Computed values

SiO<sub>2</sub>(101) (α-cristobalite, 4.9 single silanols/nm²), reaction O-BCl2* + H2O2 → O-BCl(OOH)* + HCl (co-reactant's ligand exchange; following O-H* + BCl3 → O-BCl2* + HCl; the grafted B is bonded to one O of the surface), 1.63 nm² supercell; r2SCAN+rVV10; saddle-point distance R(B···O) of the bond formed in the reaction 1.44 Å; saddle-point distance R(H···O) of the bond formed in the reaction 1.06 Å; saddle-point distance R(H···Cl) of the bond formed in the reaction 1.74 Å; transition-state O-H bond length, shorter of the two bonds broken 1.09 Å; transition-state O-H bond length, longer of the two bonds broken 1.42 Å; saddle-point distance R(B···Cl) of the bond broken in the reaction 2.34 Å